Simulation summary

Compound & System & Theory & Remark & Core-level As 3d5/2 binding-energy shift (relative to the substrate's own line) [eV] \\
\hline
bare GaAs(110) & surface As atom (bonded to 3 Ga, and to Ti of the adsorbate; 0.4 Å below the adsorbate-free surface's top heavy atom) beside intact adsorbed TiCl4, coverage 0.74 per nm² & HSE06 ΔSCF on r2SCAN+rVV10 geometries & its lab check passed, but had no case like this & 0.21 \\